DFT results

When Ga$_{2}$FeTe$_{4}$ (space group P$\bar{4}$2m) (+2% (001) biaxial strain) is calculated with DFT (PBEsol) (remark: not the ground state), the strain along the (001) plane normal is -2.104 %.
We ran r2SCAN meta-GGA on CrWO$_{6}$ (space group P4/mmm) (-3% (001) biaxial strain) (remark: doubtful) and found that its strain along the (001) plane normal is 0.696 %.
When Ba2FeTaO6 (space group P4/mmm) (-3% biaxial strain in the (001) plane) is calculated with DFT (PBE) (remark: not the ground state), the strain along the (001) plane normal is 3.565 %.
When ordered Si$_{1.5}$Ge$_{0.5}$C (space group I$\bar{4}$m2) (-1.5% (001) biaxial strain) is calculated with DFT (PBEsol), the strain along the (001) plane normal is 1.088 %.
We ran DFT (PBE) on LiAg2Al (space group P4/mmm) (+1% biaxial strain in the (001) plane) and found that its strain along the (001) plane normal is -0.747 %.
When CaF$_{2}$ (space group P4$_{2}$/mnm) (+2.4% (001) biaxial strain) is calculated with DFT (PBE), the strain along the (001) plane normal is -1.588 %.
When AgO (space group P4$_{2}$/mmc) (+0.8% (001) biaxial strain) is calculated with DFT (PBEsol), the strain along the (001) plane normal is -0.825 %.
We ran DFT (PBEsol) on ordered Ba$_{0.5}$Sr$_{0.5}$MoO$_{3}$ (space group P4/mmm) (-3.6% (001) biaxial strain) and found that its strain along the (001) plane normal is 2.079 %.
We ran DFT (PBEsol) on VCuOTe (space group P4/nmm) (+0.5% (001) biaxial strain) and found that its strain along the (001) plane normal is -0.358 %.
We ran DFT (PBE) on ordered HfSn$_{0.25}$Ge$_{0.25}$Si$_{0.5}$O$_{4}$ (space group P$\bar{4}$m2) (+1.5% (001) biaxial strain) and found that its strain along the (001) plane normal is -1.004 %.
When Sn$_{3}$HfSe$_{8}$ (space group I$\bar{4}$2m) (+1.5% (001) biaxial strain) is calculated with DFT (PBEsol), the strain along the (001) plane normal is -1.442 %.
When ordered PbS$_{0.2}$Te$_{0.8}$ (space group I4/mmm) (-1% (001) biaxial strain) is calculated with DFT (PBEsol), the strain along the (001) plane normal is 0.121 %.
When BaPbSr2Hf4O12 (space group I4/mmm) (+0.5% biaxial strain in the (001) plane) is calculated with r2SCAN meta-GGA, the strain along the (001) plane normal is -0.241 %.
We ran DFT (PBEsol) on TaVO$_{4}$ (space group I4$_{1}$md) (+2% (001) biaxial strain) and found that its strain along the (001) plane normal is -1.546 %.
When PtRhW$_{6}$ (space group P4/mmm) (+1% (001) biaxial strain) is calculated with r2SCAN meta-GGA, the strain along the (001) plane normal is -1.444 %.
We ran DFT (PBEsol) on Al$_{2}$FeLa$_{3}$O$_{9}$ (space group P4/mmm) (-1.2% (001) biaxial strain) and found that its strain along the (001) plane normal is 0.882 %.
We ran DFT (PBEsol) on ScLiBa$_{2}$O$_{4}$ (space group P4/mmm) (-1% (001) biaxial strain) and found that its strain along the (001) plane normal is 0.493 %.
When Bi$_{2}$VSr (space group I4/mmm) (-1% (001) biaxial strain) is calculated with DFT (PBEsol), the strain along the (001) plane normal is 1.133 %.
We ran r2SCAN meta-GGA on Ba2PbSnO6 (space group P4/mmm) (-0.5% biaxial strain in the (001) plane) and found that its strain along the (001) plane normal is 0.289 %.
We ran r2SCAN meta-GGA on TiLaKO$_{4}$ (space group P4/nmm) (+1.6% (001) biaxial strain) and found that its strain along the (001) plane normal is -1.722 %.
We ran DFT (PBEsol) on AlInScN$_{3}$ (space group I4mm) (+1% (001) biaxial strain) and found that its strain along the (001) plane normal is -0.809 %.
When Mg2HgSeTe2 (space group I-4m2) (+1.2% biaxial strain in the (001) plane) is calculated with DFT (PBEsol), the strain along the (001) plane normal is -1.975 %.
We ran DFT (PBEsol) on HfTiO4 (space group I-4m2) (-1.2% biaxial strain in the (001) plane) and found that its strain along the (001) plane normal is 1.703 %.
When ordered ZnS$_{0.8}$Te$_{0.2}$ (space group I$\bar{4}$m2) (+1% (001) biaxial strain) is calculated with DFT (PBEsol), the strain along the (001) plane normal is -1.210 %.